Calculated properties

Compound & Space group & Theory & Bulk modulus K [GPa] \\
\hline
strontium zinc fluoride SrZn$_2$F$_6$ & C2/m, #12 & PBEsol & 62 \\